First-principles data

BaCu2GaSn (space group P4/nmm) | r²SCAN | λ_dip (reflectance): 410 nm | dip reflectance: 41 %
Zr2GaTe4 (space group #10) | r2SCAN+rVV10 | λ_dip (reflectance): 500 nm | dip reflectance: 27 %
Mg4La3Ge4 (space group #71) | r²SCAN | λ_dip (reflectance): 630 nm | dip reflectance: 42 %
SnIrCa (space group #62) | r²SCAN | λ_dip (reflectance): 420 nm | dip reflectance: 40 %
Sn3Cu4MgSr2 (space group #115) | r²SCAN | λ_dip (reflectance): 400 nm | dip reflectance: 40 %
Sn4Au3ScSr2 (space group #115) | r²SCAN | λ_dip (reflectance): 480 nm | dip reflectance: 44 %
Cu4Pd3Hf2 (space group #12) | r²SCAN | λ_dip (reflectance): 630 nm | dip reflectance: 47 %
InZnSr2 (space group #123) | r²SCAN | λ_dip (reflectance): 530 nm | dip reflectance: 58 %
LaZn2Sn2 (space group Cmcm) | r²SCAN | λ_dip (reflectance): 410 nm | dip reflectance: 57 %
Al8GaZn2 (space group #12) | r²SCAN | λ_dip (reflectance): 720 nm | dip reflectance: 81 %
ReNb (space group #221) | r²SCAN | λ_dip (reflectance): 480 nm | dip reflectance: 51 %
AlCu3 (space group #139) | r²SCAN | λ_dip (reflectance): 540 nm | dip reflectance: 36 %